Simulation summary

At the r2SCAN level, Ag₂PtSc (I4/mmm, No. 139) shows an electronic density of states at the Fermi level N(EF) of 0.40 per eV per atom. According to r2SCAN, MnFe3Ga2 (C2/c) has an electronic density of states at the Fermi level N(EF) of 0.38 per eV per atom. At the r2SCAN level, GaAu₈Sb₂ (C2/m, No. 12) shows an electronic density of states at the Fermi level N(EF) of 0.36 per eV per atom. According to r2SCAN, ZnAg₃Mg₆ (P2₁/m, No. 11) has an electronic density of states at the Fermi level N(EF) of 0.27 per eV per atom. At the r2SCAN level, AgPt₆Fe (P4/mmm, No. 123) shows an electronic density of states at the Fermi level N(EF) of 0.79 per eV per atom. At the r2SCAN level, Pt₆Ba₂BP (R3̄m, No. 166) shows an electronic density of states at the Fermi level N(EF) of 0.37 per eV per atom. At the r2SCAN level, Zn₉Pd₂Y₃ (Immm, No. 71) shows an electronic density of states at the Fermi level N(EF) of 0.49 per eV per atom. According to r2SCAN, GaAgScLa (F4̄3m, No. 216) has an electronic density of states at the Fermi level N(EF) of 0.75 per eV per atom. At the r2SCAN level, SrPt2Si2 (P4/nmm) shows an electronic density of states at the Fermi level N(EF) of 0.41 per eV per atom. According to r2SCAN, Sn₃Y₅Ge (P6₃/mcm, No. 193) has an electronic density of states at the Fermi level N(EF) of 0.49 per eV per atom. According to r2SCAN, Sn₃Rh₂RuMg₃ (P6̄2m, No. 189) has an electronic density of states at the Fermi level N(EF) of 0.41 per eV per atom. According to r2SCAN, Sc4PdGa3 (P4/mmm) has an electronic density of states at the Fermi level N(EF) of 0.38 per eV per atom. At the r2SCAN level, Y₆C₃TeS₂ (C2/m, No. 12) shows an electronic density of states at the Fermi level N(EF) of 0.016 per eV per atom. At the r2SCAN level, Ni₄Nb₃Ge₄ (Immm, No. 71) shows an electronic density of states at the Fermi level N(EF) of 0.83 per eV per atom. According to r2SCAN, AlIn₄Mg₁₅ (P4/mmm, No. 123) has an electronic density of states at the Fermi level N(EF) of 0.39 per eV per atom. At the r2SCAN level, Tl₂CdCa₈ (C2/m, No. 12) shows an electronic density of states at the Fermi level N(EF) of 0.34 per eV per atom. At the r2SCAN level, Ni₄Mg₉Sc₁₁ (Cmmm, No. 65) shows an electronic density of states at the Fermi level N(EF) of 0.94 per eV per atom. At the r2SCAN level, YCa₂S₃ (Immm, No. 71) shows an electronic density of states at the Fermi level N(EF) of 0.28 per eV per atom. At the r2SCAN level, Mg5Rh6P (Immm) shows an electronic density of states at the Fermi level N(EF) of 0.30 per eV per atom. According to r2SCAN, La4Au2In5 (P2/m) has an electronic density of states at the Fermi level N(EF) of 0.74 per eV per atom. According to r2SCAN, PtPdMg₄Si₂ (P6̄m2, No. 187) has an electronic density of states at the Fermi level N(EF) of 0.25 per eV per atom. At the r2SCAN level, Fe2Ni3Pd2 (C2/m) shows an electronic density of states at the Fermi level N(EF) of 0.72 per eV per atom. At the r2SCAN level, Pd₉TiTe₂ (P4/mmm, No. 123) shows an electronic density of states at the Fermi level N(EF) of 0.69 per eV per atom. At the r2SCAN level, MgAuP (P3m1) shows an electronic density of states at the Fermi level N(EF) of 0.18 per eV per atom.